DFT results

r²SCAN gives an O atom (bonded to 2 Ga and 1 Zn; 2.64 Å from the defect) at an O vacancy (charge +2; the missing O was bonded to 1 In, 1 Ga and 1 Zn; nearest metals Zn at 1.9 Å, In at 2.2 Å, Ga at 2.5 Å, Ga at 3.2 Å and Ga at 3.3 Å) in a-InGaZnO4 at a low density of 4.75 g/cm³ (remark: not checked against measurements; a learned potential made the glass; without the cell's charged background, about 0.2 eV higher per unit of positive charge; with the core hole its sign may differ) an initial-state O 1s core-level binding energy shift relative to the O average in the defect-free film of -0.38 eV and an O 1s binding energy shift in the initial-state approximation, relative to the same atom without the defect of 0.38 eV.